Compound; Space group; System; Functional; Remark; Result
BaAu2SnS4; I222; hole-type charge carriers; r2SCAN + SOC; The undoped crystal's own electrons and holes change the coefficient by 10 μV/K or more up to 10¹⁸ per cm³ at 900 K, and the second set's often at heavier doping and lower temperature too. Those values hang on the gap, and on giving electrons and holes the same relaxation time. r2SCAN usually makes a gap too narrow. HSE06 gives these bands a gap of 1.46 eV; "thermoelectric power at 900 K and a carrier density of 1e+18 cm⁻³ 566 μV/K; thermoelectric power at 900 K and a carrier density of 1e+19 cm⁻³ 388 μV/K; thermoelectric power at 900 K and a carrier density of 1e+20 cm⁻³ 198 μV/K; thermoelectric power at 900 K and a carrier density of 1e+21 cm⁻³ 55 μV/K"
BaGeOF4; Pbcm; electrons; r2SCAN + SOC; -; "thermoelectric power at 900 K and a carrier density of 1e+18 cm⁻³ -568 μV/K; thermoelectric power at 900 K and a carrier density of 1e+19 cm⁻³ -371 μV/K; thermoelectric power at 900 K and a carrier density of 1e+20 cm⁻³ -185 μV/K; thermoelectric power at 900 K and a carrier density of 1e+21 cm⁻³ -57 μV/K"
Bi5CuS8; C2; electrons as charge carriers; HSE06 + SOC; -; "thermoelectric power at 900 K and a carrier density of 1e+18 cm⁻³ -110 μV/K; thermoelectric power at 900 K and a carrier density of 1e+19 cm⁻³ -172 μV/K; thermoelectric power at 900 K and a carrier density of 1e+20 cm⁻³ -117 μV/K"
Sr3Be2O5; P21/c; holes; HSE06 + SOC; -; "thermoelectric power at 900 K and a carrier density of 1e+18 cm⁻³ 818 μV/K; thermoelectric power at 900 K and a carrier density of 1e+19 cm⁻³ 620 μV/K; thermoelectric power at 900 K and a carrier density of 1e+20 cm⁻³ 422 μV/K; thermoelectric power at 900 K and a carrier density of 1e+21 cm⁻³ 229 μV/K"
LuGaO3; P63cm; electrons; HSE06 + SOC; -; "thermoelectric power at 900 K and a carrier density of 1e+18 cm⁻³ -506 μV/K; thermoelectric power at 900 K and a carrier density of 1e+19 cm⁻³ -311 μV/K; thermoelectric power at 900 K and a carrier density of 1e+20 cm⁻³ -138 μV/K"
CuAlTe2; Pm; electrons as charge carriers; r2SCAN + SOC; The undoped crystal's own electrons and holes change the coefficient by 10 μV/K or more up to 10¹⁸ per cm³ at 900 K, and the second set's often at heavier doping and lower temperature too. Those values hang on the gap, and on giving electrons and holes the same relaxation time. r2SCAN usually makes a gap too narrow. HSE06 gives these bands a gap of 1.30 eV; "thermoelectric power at 900 K and a carrier density of 1e+18 cm⁻³ -593 μV/K; thermoelectric power at 900 K and a carrier density of 1e+19 cm⁻³ -437 μV/K; thermoelectric power at 900 K and a carrier density of 1e+20 cm⁻³ -248 μV/K; thermoelectric power at 900 K and a carrier density of 1e+21 cm⁻³ -109 μV/K"
SrTa2O3(PO4)2; R-3m; electrons as charge carriers; HSE06 + SOC; -; "thermoelectric power at 900 K and a carrier density of 1e+18 cm⁻³ -697 μV/K; thermoelectric power at 900 K and a carrier density of 1e+19 cm⁻³ -500 μV/K; thermoelectric power at 900 K and a carrier density of 1e+20 cm⁻³ -311 μV/K; thermoelectric power at 900 K and a carrier density of 1e+21 cm⁻³ -172 μV/K"
Ag3BiS3; R3c; hole-type charge carriers; r2SCAN + SOC; The undoped crystal's own electrons and holes change the coefficient by 10 μV/K or more up to 10¹⁸ per cm³ at 900 K, and the second set's often at heavier doping and lower temperature too. Those values hang on the gap, and on giving electrons and holes the same relaxation time. r2SCAN usually makes a gap too narrow. HSE06 gives these bands a gap of 1.28 eV; "thermoelectric power at 900 K and a carrier density of 1e+18 cm⁻³ 347 μV/K; thermoelectric power at 900 K and a carrier density of 1e+19 cm⁻³ 357 μV/K; thermoelectric power at 900 K and a carrier density of 1e+20 cm⁻³ 177 μV/K"
BiTa2O6F; Imma; electrons as charge carriers; HSE06 + SOC; -; "thermoelectric power at 900 K and a carrier density of 1e+18 cm⁻³ -671 μV/K; thermoelectric power at 900 K and a carrier density of 1e+19 cm⁻³ -474 μV/K; thermoelectric power at 900 K and a carrier density of 1e+20 cm⁻³ -285 μV/K; thermoelectric power at 900 K and a carrier density of 1e+21 cm⁻³ -134 μV/K"
TeSe3O; P1; hole-type charge carriers; r2SCAN + SOC; The undoped crystal's own electrons and holes change the coefficient by 10 μV/K or more up to 10¹⁸ per cm³ at 900 K, and the second set's often at heavier doping and lower temperature too. Those values hang on the gap, and on giving electrons and holes the same relaxation time. r2SCAN usually makes a gap too narrow. HSE06 gives these bands a gap of 1.70 eV; "thermoelectric power at 900 K and a carrier density of 1e+18 cm⁻³ 659 μV/K; thermoelectric power at 900 K and a carrier density of 1e+19 cm⁻³ 474 μV/K; thermoelectric power at 900 K and a carrier density of 1e+20 cm⁻³ 280 μV/K; thermoelectric power at 900 K and a carrier density of 1e+21 cm⁻³ 109 μV/K"
Sb8Se3S9; P-1; electrons; r2SCAN + SOC; -; "thermoelectric power at 900 K and a carrier density of 1e+18 cm⁻³ -632 μV/K; thermoelectric power at 900 K and a carrier density of 1e+19 cm⁻³ -437 μV/K; thermoelectric power at 900 K and a carrier density of 1e+20 cm⁻³ -240 μV/K; thermoelectric power at 900 K and a carrier density of 1e+21 cm⁻³ -59 μV/K"
Be2Ge2AsP3; C2; hole-type charge carriers; HSE06 + SOC; -; "thermoelectric power at 900 K and a carrier density of 1e+18 cm⁻³ 642 μV/K; thermoelectric power at 900 K and a carrier density of 1e+19 cm⁻³ 445 μV/K; thermoelectric power at 900 K and a carrier density of 1e+20 cm⁻³ 257 μV/K; thermoelectric power at 900 K and a carrier density of 1e+21 cm⁻³ 104 μV/K"